DFT results

Compound  Symmetry  Functional  Remark  Calculated band-gap energy [eV]
GeSnTe2  Pmc21  HSE06  -  0.54
La3AsS3  R3c  r²SCAN  -  1.20
Sc7PtSb3Te3  R3  r²SCAN  -  0.00
W2Os3Ir3  P21/m  PBEsol  -  0.00
Gd4IrTe3  I-43m  r2SCAN+rVV10  without spin-orbit coupling  0.00
Bi2Cu4O5  C2  r²SCAN  -  0.82
KN8Ta2W4  Pmm2  r²SCAN  -  0.00
C2N7Ta9  R-3m  r²SCAN  -  0.00
Rb2Se3Te  P213  r2SCAN+rVV10  -  1.81
Bi2Pt5Sc  I4/mmm  PBEsol  -  0.00
Hg2In4Sn2SeS11  C2/m  r2SCAN+rVV10  -  1.13
HfO6Ra2Ti  Fm-3m  HSE06  -  3.92